First-principles data

Task: estimate the r2SCAN result for rhombohedral YHfAs2 in R-3m.
Answer: Y 4d partial density of states at the Fermi level per eV per Y atom 0.39, Hf 5d partial density of states at the Fermi level per eV per Hf atom 0.83, As 4s partial density of states at the Fermi level per eV per As atom 0.007 and As 4p partial density of states at the Fermi level per eV per As atom 0.11